Within r2SCAN, HgMgS$_{2}$ (space group P$\bar{4}$m2, no. 115) is found to have a K$_{0}$ of 59 GPa. Within r2SCAN, AlNb$_{2}$Ta (space group P4$_{2}$/mmc, no. 131) is found to have a cell volume per atom of 17.4 Å³ per atom. GaIn$_{3}$Sb$_{4}$ (space group I$\bar{4}$2m, no. 121) was studied in HSE06+D3, where its magnetic moment per atom equals 0.00 Bohr magnetons per atom. Ac$_{2}$BiO$_{2}$ (space group Cmce, no. 64) (temperature: 300, bands: hse06, doping: 20) was studied in Boltzmann transport at a constant relaxation time (r²SCAN's bands fitted to HSE06's, with spin-orbit coupling), where its Seebeck coefficient at 300 K and a hole concentration of 10²⁰ cm⁻³ in the constant relaxation time approximation equals 179 μV K⁻¹, its transport effective mass of holes for p = 10²⁰ cm⁻³ at 300 K equals 0.25 m_0, its p-type N$_{v}$*K* at 300 K and a carrier density of 10²⁰ cm⁻³ equals 17.7, its p-type PF_max (300 K, τ = 10 fs) equals 35.9 μW/(cm K²), its peak thermoelectric power factor (PF) for holes along the most favourable axis at 300 K with a constant relaxation time of 10 fs equals 60.4 μW/(cm K²) and its p-type PF_best/PF_worst at 300 K and the optimal doping for the best axis equals 338.4. Within r2SCAN, C$_{3}$ClSTa$_{4}$ (space group R3m, no. 160) is found to have a rigidity modulus of 56 GPa and a Young's modulus of 138 GPa. Within PBEsol, AlGaTm (space group P$\bar{6}$m2, no. 187) is found to have a cell volume per atom of 19.1 Å³ per atom. Within r²SCAN, without spin-orbit coupling, over all directions, F$_{2}$Sr$_{2}$Te (space group I4/mmm, no. 139) is found to have a CBM effective mass of 1.15 m_0. Within r²SCAN+U, CuLu$_{2}$O$_{4}$ (space group I4/mmm, no. 139) is found to have a rigidity modulus of 63 GPa and a Young's modulus of 168 GPa.